a-SiO2 slab with 4.1 surface OH per nm², reaction O-H* + HfCp(NMe2)3 → O-Hf(C5H5)(NMe2)2* + HNMe2 (HfCp(NMe2)3 = (cyclopentadienyl)tris(dimethylamido)hafnium) at a full inhibitor layer of 1,3-dimethylimidazol-2-ylidene (bound by IMe + H* → C5H9N2*; 0.7 per nm²), 1.45 nm² surface unit cell, gas-phase pressure of 10 Pa
functional: transition-state theory on rev-vdW-DF2//r2SCAN+rVV10
remark: not checked against measurements; an unconfirmed saddle; one patch of a glass that a learned potential made; the separated products may be too high; the slab has a lower form; with estimated vibrations
lg(r_net / s⁻¹) per site, competing pathways excluded, T = 150 °C: 4.1
lg(r_net / s⁻¹) per site, competing pathways excluded, T = 250 °C: 4.0
lg(r_net / s⁻¹) per site, competing pathways excluded, T = 350 °C: 3.6

TiF4 on the bare CoSi2(111) surface, terminated by a complete Si-Co-Si trilayer, 0.91 intact molecules per nm²
functional: vdW-DF2
minimum Ti-Co distance between adsorbate Ti and surface Co: 2.50 Å

a free-standing (111) film of 5 cation layers cut from monoclinic (P21/c) HfO2, with 4 × (O replaced by NH) on each face per 49 Å² cell
functional: r2SCAN on r2SCAN+rVV10 geometries
remark: not checked against measurements
surface energy per unit area (mean of both faces, relative to the crystal and free NH3 and H2O at 0 K): 2.94 J m-2
ΔE vs. bulk m-phase (P21/c) and free NH3 and H2O at 0 K: 891.2 meV per cation
E(products) − E(reactants) per O replaced by NH when the bare slab reacts with NH3 and liberates H2O: 1.100 eV

pristine a-InGaZnO4 after substitution of S for 6.0 O/nm², reaction O(surface) + H2S(g) → S(surface) + H2O(g), lateral cell area of 1.16 nm²
functional: rev-vdW-DF2//r2SCAN+rVV10
remark: not checked against measurements; a rebuilt layer, which a real surface needn't reach; one patch of a glass that a learned potential made
avg. reaction energy, zero to current coverage: -1.03 eV
interval-averaged reaction energy (coverage from 3.4/nm² to the current coverage): -0.85 eV

amorphous 1:1:4 indium-gallium-zinc oxide, Zn atom (bonded to 4 O; 2.42 Å from the defect) at interstitial H (charge +1; as a hydroxyl; nearest metals Zn at 2.3 Å, Zn at 2.4 Å, Zn at 2.4 Å, In at 2.5 Å and Zn at 2.6 Å)
functional: HSE06 on r2SCAN geometries
remark: such values missed their lab check; a learned potential made the glass; includes a lasting rearrangement of the glass
C_Q(⁶⁷Zn): 11.5 MHz

clean W(110) surface, reaction HfCl4 → HfCl3* + Cl* at a full inhibitor layer of benzenethiol (bound by PhSH → C6H5* + S* + ½ H2; 2.0 per nm²), less one molecule per cell,, 1.48 nm² surface unit cell, gas-phase pressure of 10 Pa
functional: transition-state theory on optB88-vdW//r2SCAN+rVV10
remark: not checked against measurements; with estimated vibrations
Arrhenius Ea of the reaction from the adsorbed state at 250 °C: 0.27 eV
log10 of the rate constant from the adsorbed state in s⁻¹ at 250 °C: 10.6
log10 of the backward rate constant (s⁻¹) at 250 °C: 8.3
log10 of the forward rate per site in s⁻¹ at 250 °C, ignoring the reverse reaction: 4.1

H-terminated Si(100)-(2×1) (one H per dimer atom), etch step (*Si)2(*SiH)SiF + HF(g) → (*Si)(*SiH)SiF2 + *SiH (HF breaking the Si-Si back bond; doped with As; As in place of a subsurface Si, two bonds from the site), periodic slab with a lateral area of 1.18 nm²
functional: rev-vdW-DF2//r2SCAN+rVV10
remark: not checked against measurements; a state is metallic, and so sensitive to the k-mesh; for very heavy doping, and the dopant's effect is uncertain by about 0.1 eV
ΔE_rxn from isolated reactants to product: -0.63 eV

gaseous CH3NCO, p = 10 Pa, p(N2) = 100 Pa
functional: unimolecular rate theory on r2SCAN-D4//PBE0-D3(BJ)
remark: the same calculation in ωB97M-V missed its lab check on main-group rates; faster routes may be missing; the fastest channel needs a change of spin, so may be far slower
log10 of the upper-bound overall first-order rate of one-step unimolecular decomposition in s⁻¹ at 100 °C: -29.3
log10 of the upper-bound overall first-order rate of one-step unimolecular decomposition in s⁻¹ at 200 °C: -19.9
log10 of the upper-bound overall first-order rate of one-step unimolecular decomposition in s⁻¹ at 300 °C: -13.8
log10 of the upper-bound overall first-order rate of one-step unimolecular decomposition in s⁻¹ at 400 °C: -9.6
T at which k_uni,max = 0.01 s⁻¹ (upper bound, all one-step unimolecular decomposition channels): 730 °C

4H-SiC (P6_3mc), N atom occupying a C lattice site complexed with an O atom occupying a C lattice site (N_C–O_C), 4H polytype, charge 0, spin 1/2, on the hexagonal site of C and the quasi-cubic site of C, about Cs symmetry, nucleus: C with 4 Si at 1.86 to 1.89 Å, 4.46 Å from the atom with the most spin, mean of 2 alike
functional: r2SCAN on HSE06 geometries
remark: this charge is never the stable one; in a test radical the isotropic part was over 25% off the all-electron value
isotropic ¹³C hyperfine coupling constant: 16.4 MHz
anisotropic ¹³C HFC A_aniso (A∥ = A_iso + 2A_aniso): 0.69 MHz

buckled-dimer p(2×2) phase of the clean Si0.5Ge0.5 (100) face, methylsilane adsorbed, 1.22 nm² surface unit cell, gas-phase pressure of 10 Pa
functional: transition-state theory on r2SCAN+rVV10
remark: not checked against measurements; one random arrangement of the alloy
log10 of the fractional coverage of physisorbed or chemisorbed intact molecules in equilibrium with the gas at 250 °C, not counting reactions: -6.1

the reaction Ru(cyclo[CCHCHCHCH])(Cp)* → Ru(Cp)* + cyclo[CCHCHCHCH]* on Ru(10-15)
functional: harmonic transition-state theory on RPBE//rev-vdW-DF2
log₁₀ of the forward rate constant kf (s⁻¹) at 200 °C: 7.0
log₁₀ of the forward rate constant kf (s⁻¹) at 300 °C: 8.0
log₁₀ of the forward rate constant kf (s⁻¹) at 400 °C: 8.7
300 °C reverse rate constant per site at unit coverages, log10(k/s⁻¹): 1.3

Ta on Zr's site in free-standing monolayer 1T-ZrSe2
functional: DFT-HSE06
remark: such values missed their lab check
charge-state transition level (+1/0) referenced to the VBM: 0.83 eV
charge-state transition level (+1/0) under the CBM: 0.38 eV
ε(+1/0) vs. vacuum: -5.35 eV